First-principles data

At the r²SCAN0 level, an O atom occupying a N lattice site (3-fold site) in V₂SiN₂S₂ (#187) (biaxially strained by -2.4% in the ordered crystal's own (0001) plane, 1 out of 8) (remark: doubtful) shows a total magnetic moment per cell of 0.000 Bohr magnetons and a maximum site-projected spin moment of 0.000 Bohr magnetons.

According to GGA-PBEsol, the (010) surface of GaAgSeTe (#9) (8.6 Å slab) has a VBM depth below vacuum of 5.36 eV.

At the AM05 level, NbVCN (#156) shows a density of states N(E) averaged over approximately E_F ± 0.2 eV of 0.675 states/eV per atom and an average Fermi velocity of 2.740 10⁵ m/s.

At the GGA-PBEsol level, the (001) surface of B20 chromium monosilicide (4.5 Å slab) (remark: doubtful) shows a specific surface energy of 2.14 J m-2.

According to RPBE, a 2D form of zirconium diselenide has an electron affinity (EA) of 5.00 eV.

At the vdW-DF-cx level, In₂ClBr (#38) shows a theoretical smallest valence-to-conduction band gap at the same k-point of 1.401 eV.

At the GGA-PBEsol level, the (112̄0) surface of ZnYPO (#166) (3.8 Å slab) shows a specific surface energy of 1.00 J m-2.

At the GGA-PBEsol level, the (010) surface of MoWGeSi₃ (#38) (4.6 Å slab) shows a specific surface energy of 2.28 J m-2.